Simulation summary

formula	theory	result
O on B's site beside Cl on N's site in free-standing monolayer h-BN	dielectric-dependent range-separated hybrid r²SCAN	most stable charge with Fermi level in mid gap 0.00 e; highest stable charge 1 e; lowest stable charge -1 e
substitutional C at the Se site in a freestanding 2H-WSe2 monolayer under a compressive biaxial strain of 2%	rev-vdW-DF2	most stable charge with Fermi level in mid gap 0.00 e
In-substitutional Al in freestanding ML InSe	r²SCAN+rVV10	most stable charge with Fermi level in mid gap 0.00 e
Fe-doped 2H-WS2 monolayer (free-standing) with Fe replacing W and a neighbouring adsorbed H atom	r²SCAN+rVV10	most stable charge with Fermi level in mid gap 0.00 e